Simulation summary

compound & space group & system & method & remark & relaxation volume in charge state +2 with the Fermi level at the valence band maximum [Å3] & relaxation volume in charge state +2 with the Fermi level at the conduction band minimum [Å3] & ∂E^f/∂ε_biax, (001) plane, tensile ε > 0, q = +2, EF = VBM [meV/%] & rate of change of the formation energy with uniaxial-stress tensile strain along [110], q = +2, Fermi energy at the valence band edge, lowest value over orientations [meV/%] & formation energy change per unit tensile strain under [110] uniaxial stress, highest value over orientations, q = +2, EF at the valence band maximum [meV/%] \\
\hline
3C-SiC & F-43m & F on C's site, in its lowest form at each charge & r2SCAN & not checked against measurements & 5.4 & 4.5 & -104 & -56 & -54 \\